{"compound": "GeO2 on Ge(001) (model 2)", "system": "Ge atom (bonded to 4 O at 1.72 to 1.77 Å; 5.0 Å into the amorphous GeO2 from the interface) in a stack", "method": "HSE06", "remark": "one small model of the interface", "IAO-derived net atomic charge q(Ge) in the ground state [e]": 1.65}
{"compound": "β-Si3N4", "system": "C(Si)–C(Si) complex, charge -4, C1 but nearly Cs symmetry, atom: the defect's C nearest to C, with 1 C and 2 N as neighbours", "method": "r2SCAN", "remark": "the structure may be metastable in r2SCAN; further local modes may be missing", "Einstein frequency along the stiffest axis (all other atoms fixed) [cm^-1]": 1359, "second-highest vibrational wavenumber from the single-atom partial Hessian (all other atoms frozen) [cm^-1]": 960, "Einstein wavenumber along the softest principal axis (all other atoms fixed) [cm^-1]": 492}
{"compound": "ligand-transfer intermediate in the gas-phase reaction AlF3 + AlCl3 → AlClF2 + AlCl2F", "system": "singlet state, old and new bonds both present", "method": "ωB97X-D3(BJ)", "Al-F bond distance (bond that forms during the reaction) [angstrom]": 1.80, "Al-F Mayer bond order (bond formed by the reaction)": 0.62}
{"compound": "Ru(0001) with 4.0 Cl per nm² on its terrace", "system": "etch step *RuCl2 + *Cl → RuCl3(g) (the Ru is an adatom, and takes Cl from the terrace), 1.01 nm² cell", "method": "rev-vdW-DF2//r²SCAN+rVV10", "remark": "not checked against measurements; other bonds change too; the open-shell product is less sure", "E_rxn to the isolated products [eV]": 5.89, "desorption energy of the gaseous reaction product [eV]": 5.49}
{"compound": "isolated slab with 5 metal-atom layers built from bulk P21/c Hf0.5Zr0.5O2 in the (111) orientation", "system": "hafnium planes alternating with zirconium planes, each surface having 1 oxygen atom(s) per 49 Å² cell replaced with 2 fluorine atoms apiece", "method": "r²SCAN+rVV10", "remark": "not checked against measurements", "specific surface energy (mean of both faces, relative to the crystal and free HF and H2O at 0 K) [J/m^2]": 0.83, "E_form referenced to monoclinic P21/c bulk and free molecular HF and H2O at 0 K [meV per cation]": 254.6, "reaction energy relative to the bare film per O replaced by 2 F, consuming HF and releasing H2O (negative if favorable) [eV]": -2.479, "absolute value of the vacuum-level discontinuity across the film [eV]": 0.03, "ionization potential change ΔI compared with the bare slab (bulk valence band top to vacuum level, both faces averaged) [eV]": 0.69}
{"compound": "elementary step SiCH3* + H* → CH4* + Si* on tetragonal MoSi2(112) with Si termination", "method": "rev-vdW-DF2", "remark": "not checked against measurements; the surface itself rearranges", "ΔEr (each adsorbed species calculated separately) [eV]": 0.36}
{"compound": "bare Cu(111) slab", "system": "inhibitor layer of diethyl sulfide (bound by Et2S → C4H9S* + ½ H2), 1.48 nm² surface unit cell", "method": "optB88-vdW//r²SCAN+rVV10", "remark": "r2SCAN+rVV10 missed its lab check on layers' densities and losses; the full layer is unfavourable at 200 °C and 100 Pa", "maximum coverage before sites run out or added molecules gain over 0.5 eV less than the first [molecules per nm²]": 2.7}
{"compound": "CuAu-I Ga0.5Al0.5As", "system": "Ag(i), ordered alloy, chemical potentials referenced to the elemental phases", "method": "HSE06", "remark": "a lower state may be missing; not checked against measurements", "formation energy with the Fermi level at midgap [eV]": 1.97, "lowest-formation-energy charge state at midgap [e]": 1, "E_f(q = +1, EF = E_VBM) [eV]": 1.05}
{"compound": "corundum (Al2O3)", "system": "V(Al)–N(O) complex, charge -1, spin 1/2, about C1 symmetry, nucleus: O with 1 N at 1.42 Å and 2 Al at 1.92 to 2.00 Å, 1.42 Å from the atom with the most spin", "method": "HSE06", "isotropic ¹⁷O HFCC [MHz]": -10.6, "oxygen-17 anisotropic hyperfine constant b, defined by A∥ = a + 2b [MHz]": -17.4, "oxygen-17 quadrupole coupling constant (QCC) [MHz]": -12.5, "EFG asymmetry parameter η": 0.35, "Voronoi spin population of the atom [electrons]": 0.082, "l = 0 projected spin population in the atom's PAW sphere [electrons]": 0.001}
{"compound": "zinc-blende GaAs", "system": "H(i), q = -1", "method": "PBEsol", "remark": "from a small supercell, whose images affect the defect strongly", "minimum principal value of the onsite force-constant tensor Φii of the hydrogen atom [eV/Å²]": 1.8, "H self-force constant in the principal direction of intermediate stiffness [eV/Å²]": 1.8, "on-site spring constant k_max of hydrogen in the direction of greatest stiffness [eV/Å²]": 6.9}
{"compound": "InGaZnO4", "space_group": "P2/m", "system": "Hf on In's site next to Li on Zn's site, with its cations ordered, in its lowest form at each charge", "method": "HSEsol", "remark": "the supercell may bias an open shell's anisotropy; not checked against measurements", "lowest principal value of the elastic dipole tensor for q = +1, EF = E_VBM (positive = expansive) [eV]": -3.2, "elastic dipole P_mid (intermediate eigenvalue, positive for outward expansion of the crystal), charge +1, EF = VBM [eV]": -1.0, "most positive principal value of the elastic dipole tensor for charge state +1, Fermi level pinned at the VBM (positive for an expansive defect) [eV]": -0.2}
{"compound": "cubic diamond (C)", "system": "Sc(C), minimum-energy configuration at every charge state", "method": "HSE06", "ΔV_rel (q = -1, EF = EV) [Å^3]": 13.6, "relaxation volume of the defect with charge -1, electron chemical potential at the CBM [Å^3]": 12.8, "gradient of formation energy against tensile biaxial strain, (001) plane, charge -1, p-type limit (EF at VBM) [meV/%]": -703, "∂E_form/∂ε for [110] uniaxial loading with free lateral relaxation, tensile strain positive, charge -1, Fermi energy at the VBM [meV/%]": -348}
{"compound": "amorphous In-Ga-Zn oxide (In:Ga:Zn = 1:2:1)", "system": "In atom (with a share of the trapped electrons; neighbours O at 2.11, 2.13, 2.31 and 2.50 Å; nearest metal In at 2.92 Å; 2.64 Å from the defect) at interstitial H (charge -1; as a hydroxyl; nearest metals In at 2.5 Å, In at 2.6 Å, In at 2.6 Å, Ga at 2.9 Å and In at 3.0 Å)", "method": "r2SCAN", "remark": "such values missed their lab check, which had only other elements; a learned potential made the glass; it may ionize in a larger cell; metals trap two of the electrons, and in HSE06 such forms are almost never as stable as charge +1; includes a lasting rearrangement of the glass", "indium-115 quadrupolar coupling C_Q [MHz]": 205, "EFG asymmetry parameter η": 0.44}
{"compound": "H3PO4-assisted hydrolysis of the Si–O bond in the SiO2 cluster model Si(OH)3-OSi(OH)F2 in aqueous solution", "system": "plus 3 explicit H2O, etchant conc. 1 M, proceeding associatively", "method": "LC-ωPBE-D3(BJ)/SMD//B3LYP-D4", "remark": "this method missed its lab check", "free energy of activation ΔG_act (25 °C, max. rise from reactants or any prior minimum) [kJ/mol]": 75.3, "log10 of the Eyring rate constant per bond (s⁻¹) at 25 °C and 1 M etchant": -0.4}
{"compound": "wurtzite Al0.67Sc0.33N with La on 16.7% of the cation sites", "system": "(0001) film at +3% biaxial strain, one quasi-random Al24Sc16La8N48 cell, uniform polarization reversal through the layered hexagonal structure", "method": "HSE06 on r²SCAN+rVV10 geometries", "computed bandgap (at the transition state) [eV]": 2.02}
{"compound": "CH3CH2C(O)CHCHCCHCH(ads) → CH3CH2C(O)CCHCCHCH(ads) + H(ads) on the Mo(110) surface", "method": "rev-vdW-DF2", "remark": "not checked against measurements", "ΔEr (each adsorbed species calculated separately) [eV]": -0.50}
{"compound": "W on Ga's site near the interface of amorphous Al2O3 on amorphous InGaZnO4", "system": "6.7 Å into the amorphous InGaZnO4 from interface 1", "method": "TASK", "remark": "one site in one model; shallow levels aren't counted; includes a wider rearrangement of the stack", "equilibrium charge state over the entire bandgap of amorphous InGaZnO4 [e]": 3}
{"compound": "wurtzite BeO", "space_group": "P63mc", "system": "B on O's site", "method": "G0W0@r²SCAN + r²SCAN relaxation energies", "remark": "an unsure finite-size correction; may be too deep; the host's gap may be too narrow; not converged with the cell's size; not checked against measurements", "charge-state transition level (5+/3+) referenced to the VBM [eV]": 2.68, "charge-state transition level (3+/2+) referenced to the VBM [eV]": 4.71}
{"compound": "the gas-phase dissociation ZnCl2⁻ → ZnCl + Cl⁻", "method": "ωB97M-V//ωB97X-D3(BJ)", "remark": "not checked against measurements", "dissociation energy D_0 [eV]": 1.92}
{"compound": "gaseous IrMeCl3", "system": "name: trichloro(methyl)iridium", "method": "ωB97M-V//ωB97X-D3(BJ)", "remark": "a ground state's spin is unsure", "Ir 5d character of the excess-electron orbital in the relaxed anion [%]": 70, "Cl 3p character of the excess-electron orbital in the relaxed anion [%]": 28, "RMS orbital radius of the additional electron in the relaxed negative ion [angstrom]": 1.7}
{"compound": "S on Se's site in free-standing monolayer 1T-ZrSe2", "method": "HSE06", "remark": "such sites, shapes and spins missed their lab check", "total magnetic moment (spin only) in charge state +2 [μB]": 0.0, "minimum S–Zr distance for defect charge +2 [angstrom]": 2.55, "QB(S) at q = +2 [e]": -1.14, "total magnetic moment (spin only) in charge state 0 [μB]": 0.0, "minimum S–Zr distance for defect charge 0 [angstrom]": 2.56, "QB(S) at q = 0 [e]": -1.14}
{"compound": "hydroxylated monoclinic HfO2(-111), with 2.3 terminal OH and 2.3 bridging OH per nm²", "system": "surface Hf atom (bonded to 6 O, and to Cl of the adsorbate; 1.8 Å below the adsorbate-free surface's top heavy atom; one of 3 alike) beside reacted ZrCl4 (split into Cl3Zr (on Hf and O) and Cl (on Hf)), coverage 0.76 per nm²", "method": "r²SCAN+rVV10", "remark": "other products may be lower", "length of the shortest hafnium–oxygen bond [angstrom]": 2.01, "largest bond length d(Hf–O) [angstrom]": 2.29, "hafnium–chlorine bond distance to the adsorbate [angstrom]": 2.79}
{"compound": "vertical heterojunction of single-layer MoSe2 over single-layer WSe2 in parallel AbA BcB stacking", "system": "bottom-up stacking notation, uppercase anions, strained into a commensurate 1×1 cell", "method": "LDA", "remark": "not checked against measurements", "Ev vs. top-surface vacuum level [eV]": -5.318, "E_CBM − E_vac (top side) [eV]": -4.116}
{"compound": "methylated amorphous SiO2 with 2.8 Si-CH3/nm² and 1.4 OH/nm² (model of SiOCH)", "system": "reaction O-H* + Hf(NMe2)4 → O-Hf(NMe2)3* + HNMe2 (Hf(NMe2)4 = tetrakis(dimethylamido)hafnium), supercell area 1.45 nm², p_gas = 10 Pa", "method": "transition-state theory on HSE06-D3(BJ)//r²SCAN+rVV10", "remark": "r2SCAN+rVV10 missed its lab check on sticking probabilities; an upper limit; no saddle was found; one patch of a glass that a learned potential made; the slab may have a lower form", "log10 of the reaction probability per impingement at T = 250 °C": 0.0}